crystal, space group, system, theory, cell volume per atom [Å^3/atom]
orthorhombic F8InNb, Amm2, -, r²SCAN+D3(BJ), 12
ScB2YN4, Pmm2, -, r2SCAN, 10
tetragonal ordered Ba0.5Sr0.5LiSF, P4mm, -, SevenNet-0 (machine-learned potential), 19
cubic ordered Sr3Al0.5In0.5O, Fm-3m, -1.5% biaxial strain in the (001) plane, PBEsol, 27